Computed values

baddeleyite-type HfO2, defect pair of a barium substitutional on hafnium and a fluorine substitutional on oxygen, 0 charge state, spin-1/2, at the O site with 3 Hf neighbors at an average distance of 2.08 Å, near-C1 symmetry / HSE (remark: this charge is never the stable one) / spin population summed over all Ba atoms: 0.02 electrons / spin population summed over all F atoms: 0.00 electrons / spin population summed over all Hf atoms: -0.03 electrons / spin population summed over all O atoms: 1.01 electrons